Computed values

We ran r²SCAN on diffusion of the Cu vacancy along the (101)[010] symmetric tilt grain boundary in θ-CuAl2 (remark: not checked against measurements; a lower structure of the clean boundary exists) and found that its segregation energy from the same defect in bulk CuAl2 (negative if bound) is -0.08 eV. When diffusion of the Cu self-interstitial along the coincidence interface of Al-terminated θ-CuAl2(001) with two sheets of graphene (graphene strained by 3.5% and -0.4% to fit a 3:20 surface-cell match at 15° rotation) is calculated with rev-vdW-DF2 (remark: the same calculation in r2SCAN missed its lab check; an idealized interface), the segregation energy from the same defect in bulk CuAl2 (negative if bound) is -0.46 eV. When diffusion of the Al self-interstitial along the coincidence interface of Al-terminated θ-CuAl2(001) with TiN(001) (1:4 coincidence cell, rotation angle 0°, TiN strained by 0.3% and 0.3%) is calculated with RPBE (remark: the same calculation in r2SCAN missed its lab check; an idealized interface; the defect's lowest form includes an antisite, and might come apart), the segregation energy from the same defect in bulk CuAl2 (negative if bound) is -0.94 eV. When diffusion of the Al vacancy along the metastable form of the coincidence interface of Al-terminated θ-CuAl2(001) with N-terminated WC-type TaN(0001) (3:15 coincidence cell, rotation angle 15°, TaN strained by 0.1% and -3.7%) is calculated with r²SCAN (remark: this method missed its lab check; an idealized interface; the clean interface may be only metastable; a lower structure may exist), the segregation energy from the same defect in bulk CuAl2 (negative if bound) is -1.35 eV.